{"formula": "gas-phase abstraction Ru(Me-amd)2(CO)2 + CH3 → Ru(CH3NC(CH3)NCH2)(Me-amd)(CO)2 + CH4", "case": "Me-amd: N,N'-dimethylacetamidinate", "xc": "ωB97X-D3(BJ)", "length of the reacting C–H bond in the first reactant [Å]": 1.10, "Mayer bond order of the reacting C-H bond in the first reactant": 0.96, "Ru Hirshfeld charge (first reactant) [e]": 0.42, "Hirshfeld charge of the reaction-site C atom in the first reactant [e]": -0.07}